DFT results

We ran WC on Mn2CoSn3 in Cmmm (remark: doubtful: the result may owe much to the strain of another method's geometry) and found that its total magnetic moment per atom is 1.0 μ_B/atom.
When Rh3NiGa2 in Cmmm is calculated with optPBE-vdW, the total magnetic moment per atom is 0.2 μ_B/atom.